Computed values

crystal & system & method & remark & result \\
\hline
amorphous HfO$_{2}$ with 6.7×10¹⁴ OH/cm² & (cyclopentadienyl)tris(dimethylamido)hafnium adsorbed on a full inhibitor layer of butylphosphonic acid (bound by BuPO3H2 + OH* → PC4H10O3* + H2O; 3.3 per nm²), less one molecule per cell,, 1.19 nm² supercell & r2SCAN+rVV10 & one patch of a glass that a learned potential made & closest N···H contact, N of the molecule to H of an inhibitor 1.71 Å; z(Hf, precursor) − z(top heavy atom, undisturbed layer) -0.9 Å; net molecular charge in the adsorbed state (Bader partitioning) 0.10 e \\
Mo (110), bare & tetrakis(dimethylamido)molybdenum adsorbed on a full inhibitor layer of butanethiol (bound by BuSH → C4H9S* + ½ H2; 5.9 per nm²), less one molecule per cell,, 1.54 nm² supercell & r2SCAN+rVV10 & its electronic state is in doubt & closest N···H contact, N of the molecule to H of an inhibitor 2.57 Å; z(Mo, precursor) − z(top heavy atom, undisturbed layer) 4.0 Å; net molecular charge in the adsorbed state (Bader partitioning) 0.05 e \\
W (110), bare & tetrakis(dimethylamido)hafnium adsorbed on a full inhibitor layer of (diethylamino)trimethylsilane (bound by SiMe3(NEt2) → SiC7H18N* + ½ H2; 2.0 per nm²), 1.48 nm² supercell & r2SCAN+rVV10 & - & closest N···H contact, N of the molecule to H of an inhibitor 2.58 Å; z(Hf, precursor) − z(top heavy atom, undisturbed layer) 2.6 Å; net molecular charge in the adsorbed state (Bader partitioning) 0.01 e \\
bare TiN(100) & tetrakis(dimethylamido)zirconium adsorbed on a full inhibitor layer of butanethiol (bound by BuSH → C4H9S* + ½ H2; 5.6 per nm²), less one molecule per cell,, 1.78 nm² cell & r2SCAN+rVV10 & its electronic state is in doubt; the reference layer relaxed to a lower form & closest N···H contact, N of the molecule to H of an inhibitor 2.60 Å; z(Zr, precursor) − z(top heavy atom, undisturbed layer) 3.2 Å; net molecular charge in the adsorbed state (Bader partitioning) 0.02 e \\
amorphous SiO$_{2}$ with 4.1×10¹⁴ OH/cm² & (ethylcyclopentadienyl)(pyrrolyl)ruthenium adsorbed on a full inhibitor layer of acetic acid (bound by AcOH + OH* → C2H3O2* + H2O; 3.4 per nm²), 1.45 nm² supercell & r2SCAN+rVV10 & one patch of a glass that a learned potential made; the slab has a lower form & closest N···H contact, N of the molecule to H of an inhibitor 2.40 Å; z(Ru, precursor) − z(top heavy atom, undisturbed layer) 0.1 Å; net molecular charge in the adsorbed state (Bader partitioning) 0.03 e \\
bare Co(0001) & tetrakis(dimethylamido)hafnium adsorbed on a full inhibitor layer of aniline (bound by aniline → C6H6N* + ½ H2; 2.0 per nm²), 1.47 nm² cell & r2SCAN+rVV10 & the inhibitors move aside, over an unknown barrier & closest N···H contact, N of the molecule to H of an inhibitor 2.16 Å; z(Hf, precursor) − z(top heavy atom, undisturbed layer) 3.4 Å; net molecular charge in the adsorbed state (Bader partitioning) 0.00 e \\